(2×1)-reconstructed Ge(100) surface with one OH/H pair on every dimer and all OH on the same side of the row, etch step (*Ge)2(*GeH)Ge(OH) + HCl(g) → (*Ge)2(*GeH)GeCl + H2O(g) (HCl replacing OH), at the Ge initially bonded to O at 1.80 Å and to Ge at 2.44, 2.45 and 2.52 Å, breaking its 1.80 Å bond, 1.28 nm² cell | r²SCAN+rVV10 (remark: this method missed its lab check on barriers; a higher saddle may lie on the way; a proton is already shared or passed in the adsorbed state; the saddle covers only a later part of the step) | forward barrier from the adsorbed state: 0.16 eV
B/P co-doped amorphous silica (3 B and 2 P per 14 Si, Si28B6P4O75 supercell), reaction Si-O + CH3OH → Si-OCH3 + H-O of one molecule with one Si-O bond, cleavage of one 1.66 Å bond chosen for a low-lying transition state, between an attacked Si bonded to 4 O and a leaving O bonded to 1 P and 1 Si with a bond angle of 123° | r²SCAN+rVV10 (remark: barely checked against measurements; the glass is a bond-switching model; other bonds change too; probably about 0.2 eV too low, to judge by coupled cluster on molecules; a higher saddle may lie on the way) | E_TS − E(lowest state of the molecule beside the bond): 0.64 eV
Si(110), with one H on each top Si atom, etch step (*Si)SiF3 → *SiF + SiF2(g) (SiF2 leaving; once the site has reacted with 2 HF), 1.25 nm² cell | RPBE//r²SCAN+rVV10 (remark: r2SCAN+rVV10 missed its lab check on barriers; a lower path may exist) | kinetic barrier: 1.51 eV
hydroxyl-covered β-Ga2O3(010) surface bearing 5.8 terminal and 5.8 bridging OH groups nm⁻², reaction O-GaEt2* + N2O → O-GaEt(OEt)* + N2 (oxidant's insertion; following O-H* + GaEt3 → O-GaEt2* + C2H6; the grafted Ga is bonded to one O and one OH of the surface), 1.37 nm² supercell | RPBE//r²SCAN+rVV10 (remark: not checked against measurements) | E_a (relative to the adsorbed state): 1.86 eV | E_TS relative to separated reactants: 2.16 eV | ΔE‡_rev (adsorbed products): 4.84 eV | overall energy barrier including desorption (largest rise from any state to a later one): 2.16 eV
clean InAs(110), reaction Te(C2H5)2(g) → TeC2H5* + C2H5* (dissociative adsorption; TeC2H5 goes to the In atom and C2H5 to the As atom) at two bonded surface atoms (bare In and bare As), 1.57 nm² cell | RPBE//r²SCAN+rVV10 (remark: r2SCAN+rVV10 missed its lab check on barriers) | E_a (relative to the adsorbed state): 1.56 eV | E_TS relative to separated reactants: 1.36 eV | ΔE‡_rev: 1.67 eV
α-cristobalite SiO2(101) surface with 4.9 NH2 groups per nm², etch step (*O)3Si(NH2) + HCl(g) → (*O)3SiCl + NH3(g) (HCl replacing NH2), cell area 1.63 nm² | HSE06-D3(BJ)//r²SCAN+rVV10 (remark: r2SCAN+rVV10 missed its lab check on barriers; a higher saddle may lie on the way; a lower path may exist; a proton is already shared or passed in the adsorbed state; the saddle covers only a later part of the step; the surface is metastable, as it has a lower form) | forward barrier from the adsorbed state: 1.23 eV
(2×1)-reconstructed Si(001) slab with the remaining surface sites capped by Cl atoms, reaction F* + H* → HF(g) (recombinative desorption) at the two atoms of one dimer (Ge-F and Ge-H), cell area 2.36 nm² | RPBE//r²SCAN+rVV10 (remark: r2SCAN+rVV10 missed its lab check on barriers) | barrier height ΔE‡: 1.64 eV | ΔE‡_rev (adsorbed products → TS): 0.51 eV
bare monoclinic HfO2(-111), ligand transfer O* + TaF5 → O-TaF4* + F*, which hands F to a top Hf atom (originally bonded to 6 O), 1.31 nm² cell | rev-vdW-DF2//r²SCAN+rVV10 (remark: not checked against measurements; a higher saddle may lie on the way) | activation energy E_a, referenced to the adsorbed state: 0.69 eV | transition state energy with respect to the separated reactants: -2.32 eV | activation barrier in the reverse direction: 0.44 eV
InP(110) (clean surface), reaction Sb(CH3)3(g) → Sb(CH3)2* + CH3* (dissociative adsorption; Sb(CH3)2 goes to the P atom and CH3 to the In atom) at two bonded surface atoms (bare In and bare P), cell area 1.47 nm² | RPBE//r²SCAN+rVV10 (remark: r2SCAN+rVV10 missed its lab check on barriers; a higher saddle may lie on the way) | forward barrier from the adsorbed state: 1.84 eV | TS energy relative to isolated reactants: 1.63 eV | barrier ΔE‡ to the back reaction: 1.75 eV
HfSiO4 (amorphous), reaction Hf-O + CH3OH → Hf-OCH3 + H-O of one molecule with one Hf-O bond, cleavage of one 2 Å bond chosen for a low-lying transition state, between an attacked Hf bonded to 6 O and a leaving O bonded to 1 Si and 1 Hf with a bond angle of 164° | r²SCAN on r²SCAN+rVV10 geometries (remark: barely checked against measurements; a learned potential made the glass; other bonds change too; probably about 0.2 eV too low, to judge by coupled cluster on molecules; the search is unsure in glasses with a metal; includes the molecule's move from another atom, where it may react more easily) | E_TS − E(lowest state of the molecule beside the bond): 0.36 eV
Ta(110) surface, no adsorbates or surface termination groups, reaction CCTBA → CO* + C11H10Co2O5* (dissociative adsorption), 1.23 nm² supercell | RPBE//r²SCAN+rVV10 (remark: r2SCAN+rVV10 missed its lab check on barriers) | E_a (relative to the adsorbed state): 0.15 eV | E_TS relative to separated reactants: -5.15 eV | ΔE‡_rev: 0.17 eV
hydroxylated alpha-Al2O3 (0001) surface with 15.3 bridging OH groups per square nanometre, reaction O-H* + (O)2Al(OiPr)* → (O)3Al* + iPrOH (later ligand exchange; following O-H* + AlMe2(OiPr) → O-AlMe(OiPr)* + CH4 and then O-H* + O-AlMe(OiPr)* → (O)2Al(OiPr)* + CH4; the grafted Al is bonded to two O and one OH of the surface), 1.37 nm² supercell | r²SCAN+rVV10 (remark: this method missed its lab check on barriers) | forward reaction barrier, E_a,fwd: 0.72 eV | ΔE‡_rev (adsorbed products): 0.31 eV | overall energy barrier including desorption (largest rise from any state to a later one): 1.90 eV
(10-10)-oriented AlN functionalized with a single NH2 at every surface Al site and a single H at every surface N site, reaction N-H* + Ti(NMe2)4 → N-Ti(NMe2)3* + HNMe2 (first ligand exchange), cell area 0.93 nm² | RPBE//r²SCAN+rVV10 (remark: r2SCAN+rVV10 missed its lab check on barriers; other bonds change too) | forward barrier from the adsorbed state: 1.31 eV | TS energy relative to isolated reactants: 1.95 eV | E_a,rev from an intermediate: 0.27 eV
a-Si2N2O slab carrying 1.7 NH2, 3.4 OH and 3.4 NH per nm² of surface, etch step (*O)Si(OH)3 + H2O(g) → *OH + Si(OH)4(g) (H2O breaking the last Si-O back bond, with a neighbouring group of the surface as the proton's relay; once the site has reacted with 2 H2O), reacting Si initially has O nearest neighbors at 1.62, 1.63, 1.63 and 1.68 Å and loses its bond to the one at 1.68 Å, 1.18 nm² cell | rev-vdW-DF2//r²SCAN+rVV10 (remark: r2SCAN+rVV10 missed its lab check on barriers; a barrierless path may exist; a higher saddle may lie on the way; its edge-sharing tetrahedra may be unusually reactive; one patch of a glass that a learned potential made; one site of one small amorphous model; the saddle covers only a later part of the step; the surface is metastable, as it has a lower form) | forward barrier from the adsorbed state: 0.71 eV | TS energy relative to isolated reactants: 0.04 eV
H-terminated Si(001)-(2×1) under +3.0% biaxial strain, reaction Sn (second layer) + Si (top layer) → Sn (top layer) + Si (second layer) (direct exchange between the top two layers; the two bonded atoms swap places directly, with no adatom or vacancy to help), 2.51 nm² supercell | rev-vdW-DF2//r²SCAN+rVV10 (remark: not checked against measurements) | activation energy (largest minimum-to-saddle rise): 2.86 eV | back-reaction barrier (largest minimum-to-saddle climb): 2.73 eV
La2Hf2O7 (amorphous), reaction La-O + H2O → La-OH + H-O of one molecule with one La-O bond, one 2.5 Å bond taken as a low-product site, its attacked La bound to 7 O and its leaving O bound to 2 Hf and 1 La at 105° and 108° to the bond | r²SCAN+rVV10 (remark: barely checked against measurements; a learned potential made the glass; other bonds change too; probably about 0.2 eV too low, to judge by coupled cluster on molecules; the search is unsure in glasses with a metal; next to no barrier is left with zero-point energy; the attacked bond doesn't fully break) | E_TS − E(lowest state of the molecule beside the bond): 0.12 eV